Ti<sub>3</sub>O [#63] by r2SCAN → density of states within about 0.2 eV of the Fermi level 1.161 states/eV per atom
ZrTa<sub>3</sub>Al<sub>2</sub>C<sub>2</sub> [#156] by HSE06 → density of states within about 0.2 eV of the Fermi level 0.282 states/eV per atom
LuCuGe [#194], using the LuCuSi cell parameters by HSE12s+SOC → density of states within about 0.2 eV of the Fermi level 0.195 states/eV per atom
La<sub>2</sub>TiNbGe<sub>2</sub> [#115] by r2SCAN → density of states within about 0.2 eV of the Fermi level 0.827 states/eV per atom